Computed values

According to rev-vdW-DF2, an overlayer of CH3C on Si-terminated TaSi2(10-12) (slab cell with a surface area of 1.53 nm²) has a φ (coverage 4.6 nm⁻²) of 4.18 eV, a Δq_Bader per adsorbate (mean, negative for electron gain) at 4.6 nm⁻² of -1.50 e, a φ (coverage 6.5 nm⁻²) of 3.86 eV, a Δq_Bader per adsorbate (mean, negative for electron gain) at 6.5 nm⁻² of -1.55 e, a φ (coverage 9.2 nm⁻²) of 3.73 eV and a Δq_Bader per adsorbate (mean, negative for electron gain) at 9.2 nm⁻² of -1.52 e.